Computed values

When diethylzinc adsorbed on amorphous HfO2 with 6.7 OH per nm² (1.19 nm² cell) is calculated with r2SCAN+rVV10 (remark: one patch of a glass that a learned potential made), the shortest distance from the molecule's Zn to the surface's Hf is 3.29 Å and the net Bader charge of the adsorbed molecule is -0.04 e.